Simulation summary

ScCdPt₄ [No. 216] was studied in MACE-MPA-0 (machine-learned potential), where its wavenumber of the lowest-lying optical phonon at the Brillouin zone centre (negative if imaginary) equals -40.30 cm-1.